Calculated properties

Rb$_2$GeO$_2$Se [C2/m] was studied in r2SCAN+rVV10 shifted to the HSE06 gap, where its direct absorption onset at α = 1 μm⁻¹ equals 3.88 eV, its calculated E$_{onset}$ − E$_g$ equals 0.18 eV, its direct absorption onset at α = 10 μm⁻¹ equals 5.12 eV, its coefficient of direct absorption for 589 nm light equals 0.00 per μm and its ideal solar cell efficiency for a 0.5 μm thick absorber with direct absorption only equals 0.3 %.
Fr$_4$KF$_5$ [I4/m] was studied in r2SCAN shifted to the HSE06 gap, where its direct absorption onset at α = 1 μm⁻¹ equals 6.73 eV, its calculated E$_{onset}$ − E$_g$ equals 0.34 eV, its direct absorption onset at α = 10 μm⁻¹ equals 7.79 eV, its coefficient of direct absorption for 589 nm light equals 0.00 per μm and its ideal solar cell efficiency for a 0.5 μm thick absorber with direct absorption only equals 0.0 %.
Within r2SCAN shifted to the HSE06 gap, thallous chromate (Tl$_2$CrO$_4$) [C2/m] is found to have a direct absorption onset at α = 1 μm⁻¹ of 3.35 eV, a calculated E$_{onset}$ − E$_g$ of 0.20 eV, a direct absorption onset at α = 10 μm⁻¹ of 3.52 eV, a coefficient of direct absorption for 589 nm light of 0.00 per μm and an ideal solar cell efficiency for a 0.5 μm thick absorber with direct absorption only of 2.1 %.
TlLa(CO3)2 [C2/c] was studied in r2SCAN shifted to the HSE06 gap, where its direct absorption onset at α = 1 μm⁻¹ equals 5.94 eV, its calculated E$_{onset}$ − E$_g$ equals 0.21 eV, its direct absorption onset at α = 10 μm⁻¹ equals 6.22 eV, its coefficient of direct absorption for 589 nm light equals 0.00 per μm and its ideal solar cell efficiency for a 0.5 μm thick absorber with direct absorption only equals 0.0 %.
LiTiF$_4$ [Cmmm] was studied in r2SCAN+U shifted to the HSE06 gap, where its direct absorption onset at α = 1 μm⁻¹ equals 5.34 eV, its calculated E$_{onset}$ − E$_g$ equals 1.64 eV, its direct absorption onset at α = 10 μm⁻¹ equals 8.01 eV, its coefficient of direct absorption for 589 nm light equals 0.00 per μm and its ideal solar cell efficiency for a 0.5 μm thick absorber with direct absorption only equals 0.0 %.
Sc$_2$SeO$_6$ [P321] was studied in r2SCAN shifted to the HSE06 gap, where its direct absorption onset at α = 1 μm⁻¹ equals 4.70 eV, its calculated E$_{onset}$ − E$_g$ equals 0.46 eV, its direct absorption onset at α = 10 μm⁻¹ equals 5.32 eV, its coefficient of direct absorption for 589 nm light equals 0.00 per μm and its ideal solar cell efficiency for a 0.5 μm thick absorber with direct absorption only equals 0.0 %.
Within r2SCAN shifted to the HSE06 gap, Cs$_2$RbAmF$_6$ [R$\bar{3}$m] is found to have a direct absorption onset at α = 1 μm⁻¹ of 7.07 eV, a calculated E$_{onset}$ − E$_g$ of 3.34 eV, a direct absorption onset at α = 10 μm⁻¹ of 7.66 eV, a coefficient of direct absorption for 589 nm light of 0.00 per μm and an ideal solar cell efficiency for a 0.5 μm thick absorber with direct absorption only of 0.1 %.
Within r2SCAN shifted to the HSE06 gap, LiPtRhO4 [Imma] is found to have a direct absorption onset at α = 1 μm⁻¹ of 3.03 eV, a calculated E$_{onset}$ − E$_g$ of 0.22 eV, a direct absorption onset at α = 10 μm⁻¹ of 3.35 eV, a coefficient of direct absorption for 589 nm light of 0.00 per μm and an ideal solar cell efficiency for a 0.5 μm thick absorber with direct absorption only of 4.0 %.